Computed values

orthorhombic ordered Ge0.125Si0.875 (Pmm2, orthorhombic), +3% [001] uniaxial strain by DFT-HSE06 => calculated band gap E_g 0.96 eV